| Compound | Symmetry | Case | Method | Remark | Result |
|---|---|---|---|---|---|
| cubic LaAl | #221 | same cell size and shape as YAl | vdW-DF-C09 | without LO-TO splitting | highest Γ-point phonon frequency 255 cm^-1 |
| rhombohedral PdNiO$_2$ | #166 | (0001) in-plane biaxial strain of +1% | WC | - | mean density of states in a window of roughly ±0.2 eV centred on E$_F$ 0.613 states/eV per atom; ⟨v$_F$⟩ 3.077 10⁵ m/s; ΔE vs. the undeformed cell 2.071 meV/atom; direction-averaged in-plane stress σ$_{ip}$ (positive for tension) 3.059 GPa |